DFT results

Q: What does r2SCAN give for monoclinic (P21/c) ZrO2 with Sr on 3.12% of the cation sites and compensating vacancies on 1.56% of the O sites (clamped to the polar phase's (001) plane at -3% biaxial strain, in its own lowest orientation, one quasi-random Zr31SrO63 cell) (remark: not checked against measurements)?
A: The shortest edge of the pseudocubic cell is 4.925 Å, the middle edge of the pseudocubic cell is 5.138 Å and the longest edge of the pseudocubic cell is 5.453 Å.